Simulation summary

When adsorbed SiH on Rh(111) with preadsorbed CO at 7.9 per nm² (1.01 nm² cell) is calculated with rev-vdW-DF2, the minimum bond length from adsorbed-species silicon to surface rhodium is 2.29 Å and the Si-H bond length of the adsorbed species is 1.49 Å.